DFT results

When Fe2 Ir2 Pt3 Rh2 (Cm) is calculated with PBEsol+SOC (remark: not the ground state), the net magnetic moment μ is 0.68 μB/atom.
We ran GGA-PBEsol on the Fe2 Ni3 Pt2 (0 0 1) surface (I4/mmm) (slab thickness = 12.4 Å) and found that its net magnetic moment μ is 1.21 μB/atom.